First-principles data

Compound	System	Functional	Remark	Result
near-interfacial V_O in an amorphous HfO2/Al2O3 bilayer, both layers amorphous	d = 5.0 Å from interface 1 into a-Al2O3, local coordination 3 × Al	HISS	one site in one model; a metastable level in HSE06; includes a wider rearrangement of the stack; not converged with the cell's size; an unsure charge correction; the same calculation in HSE06 missed its lab check	trap energy E_T − E_V for the +1/0 transition, with respect to the a-HfO2 valence band 3.99 eV
near-interfacial V_O in an amorphous HfO2/SiO2 bilayer, both layers amorphous	a-SiO2 side of interface 1, d = 0.8 Å	TASK	one site in one model; a nearby site is lower; a lower state of another sort isn't counted; the same calculation in HSE06 missed its lab check	trap energy E_T − E_V for the +2/0 transition, with respect to the a-HfO2 valence band 1.26 eV